Computed values

Q: What does LAK on r2SCAN geometries give for a Zn atom (bonded to 5 O at 1.99 to 2.14 Å) in a-InGaZnO (In:Ga:Zn = 2:2:1) (non-defective cell, melt-quench realization 5) (remark: such values missed their lab check; a learned potential made the glass)?
A: The zinc-67 quadrupolar coupling C_Q is -12.1 MHz.

Q: What does DFT (r2SCAN) give for a Zn atom (bonded to 5 O; to 4 O without the defect; 3.09 Å from the defect) at an O vacancy (charge 0; the missing O was bonded to 2 In, 1 Ga and 1 Zn; nearest metals Zn at 1.5 Å, In at 1.9 Å, Ga at 2.5 Å, In at 2.6 Å and Zn at 3.1 Å) in a-InGaZnO (In:Ga:Zn = 2:1:2) (remark: such values missed their lab check; a learned potential made the glass)?
A: The zinc-67 quadrupolar coupling C_Q is 16.9 MHz and the EFG asymmetry parameter η is 0.85.

Task: estimate the LAK on r2SCAN geometries result for a Zn atom (bonded to 5 O; 3.49 Å from the defect) at interstitial H (charge -1; as H on metal; nearest metals In at 1.8 Å, Ga at 2.6 Å, Zn at 2.7 Å, Zn at 2.7 Å and In at 2.7 Å) in a-InGaZnO (In:Ga:Zn = 2:1:1) (remark: such values missed their lab check; a learned potential made the glass; usually not the lowest form at this charge; includes a lasting rearrangement of the glass).
Answer: zinc-67 quadrupolar coupling C_Q 22.2 MHz

Q: What does r2SCAN with semicore states give for a Zn atom (bonded to 4 O at 1.94 to 2.07 Å) in underdense amorphous InGaZnO4 of density 5.53 g/cm³ (non-defective cell, melt-quench realization 6) (remark: such values missed their lab check; a learned potential made the glass)?
A: The zinc-67 quadrupolar coupling C_Q is -23.0 MHz.

Task: estimate the DFT (r2SCAN) result for a Zn atom (bonded to 4 O; 2.58 Å from the defect) at interstitial H (charge +1; as a hydroxyl; nearest metals Zn at 2.5 Å, Zn at 2.5 Å, Zn at 2.6 Å, Zn at 2.7 Å and Zn at 2.8 Å) in In-Zn-O in the amorphous phase (In:Zn at. ratio 1:5) (remark: such values missed their lab check; a learned potential made the glass; includes a lasting rearrangement of the glass).
Answer: zinc-67 quadrupolar coupling C_Q 24.8 MHz and EFG asymmetry parameter η 0.56

Q: What does HSE06 on r2SCAN geometries give for a Zn atom (bonded to 4 O; 2.42 Å from the defect) at interstitial H (charge +1; as a hydroxyl; nearest metals Zn at 2.3 Å, Zn at 2.4 Å, Zn at 2.4 Å, Zn at 2.6 Å and Zn at 2.6 Å) in In-Zn-O in the amorphous phase (In:Zn at. ratio 1:3) (remark: such values missed their lab check; a learned potential made the glass; the sign means little, as η is near 1)?
A: The zinc-67 quadrupolar coupling C_Q is 15.6 MHz.

Task: estimate the DFT (r2SCAN) result for a Zn atom (bonded to 4 O at 1.89 to 2.12 Å) in a-InGaZnO (In:Ga:Zn = 4:2:3) (non-defective cell, melt-quench realization 3) (remark: such values missed their lab check; a learned potential made the glass).
Answer: zinc-67 quadrupolar coupling C_Q -26.8 MHz and EFG asymmetry parameter η 0.78

Task: estimate the HSE06 on r2SCAN geometries result for a Zn atom (bonded to 4 O at 1.88 to 2.07 Å) in amorphous Ga-Zn oxide (Ga:Zn = 1:1) (defect-free, quenched sample 2) (remark: such values missed their lab check; a learned potential made the glass).
Answer: zinc-67 quadrupolar coupling C_Q -23.9 MHz